Calculated properties

Q: What does r2SCAN+U give for the (11-23) surface of MnSiO3 [R-3]?
A: The surface energy is 0.88 J/m2.

Q: What does r²SCAN give for ThMnSiN [P4/nmm]?
A: The net moment is 0.00 μB/atom.

Q: What does HSE06+D3 give for Nb2MoO7 [C2/c] (remark: the magnetic order is undecided)?
A: The net moment is 0.20 μB/atom.

Task: estimate the r2SCAN+rVV10 result for triclinic nickel zinc arsenide Ni₂ZnAs₂ [P1̄].
Answer: energy of formation -0.27 eV/atom

Q: What does r²SCAN give for tetragonal lanthanum niobium oxide La₂NbO₅ [P4/m]?
A: The theoretical band gap is 0.00 eV.

Q: What does r2SCAN+rVV10 give for LaHfO2(AsO4) [P-1] (no spin)?
A: The energy of formation is -3.01 eV/atom.

Task: estimate the HSE06 result for monoclinic beryllium nickel aluminum oxide Be₄Ni₃Al₅O₁₆ [C2/m].
Answer: theoretical band gap 1.79 eV

Task: estimate the r²SCAN result for monoclinic tungsten iron phosphide WFe₃P₂ [P2₁/m].
Answer: largest atomic moment 2.79 μB, magnetisation 0.00 T, size of the spin polarisation at Fermi level 0.00 % and lead of parallel spins over the best other order -14.3 meV per magnetic atom

Task: estimate the r2SCAN+rVV10 result for orthorhombic Y₄Zr₄O₅N₄I₆ [Immm].
Answer: volume 22.5 Å³/atom

Task: estimate the r²SCAN result for the (401) surface of orthorhombic Sm₁₆AsS₁₅ [Pmmm].
Answer: surface energy 0.69 J/m2

Task: estimate the r²SCAN result for Co3Al2B2 [Cmmm].
Answer: magnetisation μ0M in r2SCAN 0.38 T, self-consistent anisotropy field in r2SCAN 1.1 T, self-consistent bound on the energy product in r2SCAN 29 kJ/m³ and self-consistent magnetic hardness κ in r2SCAN 1.19

Q: What does r²SCAN give for trigonal copper silicide CuSi₂ [P3̄m1]?
A: The energy of formation is 0.05 eV/atom.